Task: estimate the PBE+SOC result for a (001) film of Te (about 10 Å thick, with S for the outermost Te) (remark: doubtful).
Answer: density of states within about 0.2 eV of the Fermi level 1.023 states/eV per atom

Q: What does DFT-PBE give for a (11-20) slab of Al3P2As [No. 156] (7.9 Å film)?
A: The mean distance to the nearest neighbour is 2.369 Å, the distance between the film's outermost nuclei is 6.625 Å and the shortest distance between two atoms is 2.337 Å.